crystal  space group  system  method  remark  result
As₅Ga₇PSb  P1, #1  Si-on-Ga substitution (site 3 of 7), 1-in-14 replacement  PBEsol  doubtful  energy of substitution 1.12 eV
In₅PtY₃  P31m, #157  Ge-on-In substitution (9-fold site), 1-in-15 replacement  r2SCAN+rVV10  -  density of states within about 0.4 eV of the Fermi energy 0.302 states/eV per atom